Computed values

[r²SCAN+rVV10//rev-vdW-DF2] the reaction CH3OH* → CH3* + OH* on Mo(110) precovered with 12.5 CO per nm², 1.12 nm² cell (remark: the same calculation in rev-vdW-DF2 missed its lab check on clean surfaces' barriers): activation barrier from the adsorbed reactant = 1.26 eV, reverse activation barrier from the separately adsorbed products = 2.39 eV, energy of the transition state relative to the gas-phase reactant = 0.33 eV, energy of the transition state less that on the clean surface, both relative to the gas = 0.14 eV
[rev-vdW-DF2] the reaction HCOOH* → HCOO* + H* on Ir(211) precovered with 1.8 CH2CHCH2 per nm², 1.09 nm² cell (remark: this method missed its lab check on clean surfaces' barriers; the barrier may be too low, as DFT didn't follow the whole path): activation barrier from the adsorbed reactant = 0.27 eV, reverse activation barrier from the separately adsorbed products = 1.42 eV, energy of the transition state less that on the clean surface, both relative to the gas = 0.05 eV
[rev-vdW-DF2] ring cleavage of surface-bound cyclo[CCHCHCHCCHCHCH] to give the open-chain species CHCHCCHCHCHCCH* on Rh(100) (remark: this method missed its lab check): activation barrier from the adsorbed reactant = 0.71 eV
[RPBE//rev-vdW-DF2] CH3OH* → CH3O* + H* step on the (10-15) facet of Ru precovered with 1.2 DMBD per nm², 1.69 nm² cell, dmbd: 2,3-dimethylbutadiene: activation barrier from the adsorbed reactant = 0.62 eV, reverse activation barrier from the separately adsorbed products = 1.51 eV
[RPBE//rev-vdW-DF2] the reaction AlH2(iPr-amd)* → AlH(iPr-amd)* + H* on Al/Cu-terminated θ-CuAl2(101), iPr-amd: N,N'-diisopropylacetamidinate (remark: the reactant is unbound in this method, so this means little): activation barrier from the adsorbed reactant = 0.23 eV
[rev-vdW-DF2] HCl* → Cl* + H* on mixed Ni/Si-terminated NiSi(111), Cl-precovered at 6.9 per nm², 1.16 nm² surface supercell (remark: this method missed its lab check on clean surfaces' barriers): activation barrier from the adsorbed reactant = 0.63 eV, energy of the transition state relative to the gas-phase reactant = 0.36 eV, energy of the transition state less that on the clean surface, both relative to the gas = 0.58 eV